According to r²SCAN ΔSCF on r²SCAN+rVV10 geometries, a C atom (bonded to 3 H and N; one of 6 alike) of intact adsorbed SiH(NMe2)3 on bare β-Si3N4 (0001) surface (coverage 0.67 per nm²) (remark: not checked against measurements; the surface is metastable, as it has a lower form; at best metastable, as a reacted form is lower) has an E_B(C 1s) − E_B(C 1s, C bonded to 3 H and N in gas-phase SiH(NMe2)3) of 0.48 eV, an initial-state contribution to the C 1s core-level shift relative to C bonded to 3 H and N in gas-phase SiH(NMe2)3 of 1.74 eV and a final-state component of the C 1s XPS shift relative to C with 3 H and N neighbors in gaseous tris(dimethylamino)silane of -1.26 eV.
According to PBEsol ΔSCF on r²SCAN+rVV10 geometries, a C atom (in a molecule with no bond to the surface; bonded to 3 H and C; 0.7 Å below the adsorbate-free surface's top heavy atom; one of 2 alike) of intact adsorbed (3-aminopropyl)triethoxysilane on am-SiO2 with a surface OH concentration of 4.1 per nm² (coverage 0.69 per nm²) (remark: not checked against measurements; one small patch, and a learned potential made the glass; the surface is metastable, as it has a lower form) has a core-level C 1s binding-energy shift (relative to C bonded to 3 H and C in gaseous APTES) of -0.21 eV.
According to HSE06 ΔSCF on r²SCAN+rVV10 geometries, a C atom (in C2H6In; bonded to 3 H and In; one of 2 alike) of the adsorbed product of the step O-H* + InMe3 → O-InMe2* + CH4 on hydroxyl-covered m-HfO2(-111) with terminal OH at 2.3/nm², bridging OH at 2.3/nm² and H2O at 2.3/nm² (coverage 0.76 per nm²) (remark: not checked against measurements; the product may have lower forms) has a C 1s core-level shift relative to C bonded to 3 H and In in gas-phase InMe3 of -0.57 eV.
According to r²SCAN ΔSCF on r²SCAN+rVV10 geometries, a C atom (in a molecule with no bond to the surface; bonded to 3 H and C; one of 6 alike) of intact adsorbed Mo(NtBu)2(NMe2)2 on hydroxylated α-Al2O3(0001), with 15.3 bridging OH per nm² (coverage 0.73 per nm²) (remark: not checked against measurements) has a core-level C 1s binding-energy shift (relative to C bonded to 3 H and C in gaseous Mo(NtBu)2(NMe2)2) of -0.75 eV, an initial-state part of the C 1s shift (relative to C bonded to 3 H and C in gaseous Mo(NtBu)2(NMe2)2) of 0.01 eV and a final-state (screening) part of the C 1s shift (relative to C bonded to 3 H and C in gaseous Mo(NtBu)2(NMe2)2) of -0.76 eV.
According to r²SCAN ΔSCF on r²SCAN+rVV10 geometries, a C atom (bonded to H, 2 C and Ru; one of 5 alike) of intact adsorbed RuCpEt(CO)2 on ZrO2(-111) (monoclinic, hydroxylated, bridging OH at 4.5 nm⁻²) (coverage 0.75 per nm²) (remark: not checked against measurements) has a core-level C 1s binding-energy shift (relative to C bonded to H, 2 C and Ru in gaseous RuCpEt(CO)2) of -0.38 eV, an initial-state part of the C 1s shift (relative to C bonded to H, 2 C and Ru in gaseous RuCpEt(CO)2) of 0.49 eV and a final-state (screening) part of the C 1s shift (relative to C bonded to H, 2 C and Ru in gaseous RuCpEt(CO)2) of -0.87 eV.
At the HSE06 ΔSCF on r²SCAN+rVV10 geometries level, a C atom (in C12H30HfN3; bonded to 2 H, N and C; one of 6 alike) of the adsorbed product of the step Si-H* + Hf(NEt2)4 → Si-Hf(NEt2)3* + HNEt2 on Si(100)-(2×1), with one H on each dimer atom (coverage 0.85 per nm²) (remark: not checked against measurements; the product may have lower forms) shows a core-level C 1s binding-energy shift (relative to C bonded to 2 H, N and C in gaseous Hf(NEt2)4, a mean over 8 such atoms) of 0.07 eV.
According to PBEsol ΔSCF on r²SCAN+rVV10 geometries, a C atom (bonded to H, 2 C and Mo, and to Mo of the surface; one of 2 alike) of intact adsorbed Mo(C6H6)2 on pristine molybdenum (110) substrate (coverage 0.89 per nm²) (remark: not checked against measurements; partly dissociated, with a bond stretched by over 18%) has a core-level C 1s binding-energy shift (relative to C bonded to H, 2 C and Mo in gaseous Mo(C6H6)2, after adding the adsorbate-free surface's work function) of -0.86 eV.
According to PBEsol ΔSCF on r²SCAN+rVV10 geometries, a C atom (bonded to 3 H and C; one of 2 alike) of intact adsorbed AlMe2(OiPr) on 4H-SiC(0001) with each outermost Si capped by one OH (coverage 1.02 per nm²) (remark: not checked against measurements; an idealized termination) has a C 1s binding energy minus that of C bonded to 3 H and one C in gaseous AlMe2(OiPr) of -0.86 eV.
According to RPBE ΔSCF on r²SCAN+rVV10 geometries, a C atom (bonded to 3 H and C; one of 3 alike) of intact adsorbed (2,4-dimethylpentadienyl)(ethylcyclopentadienyl)ruthenium on pristine ruthenium (0001) substrate (coverage 0.99 per nm²) (remark: not checked against measurements; partly dissociated, with a bond stretched by over 18%) has a core-level C 1s binding-energy shift (relative to C bonded to 3 H and C in gaseous Ru(EtCp)(dmpd), C-C 1.50 Å, after adding the adsorbate-free surface's work function) of -0.29 eV.